Within PBE+D3(BJ), a neutral Br monovacancy (V_Br) in alpha-BeBr2 (calculated in a cell of 30 atoms) is found to have a calculated largest Eg near the Fermi energy of 2.107 eV and a calculated highest occupied to lowest unoccupied eigenvalue gap of 1.601 eV.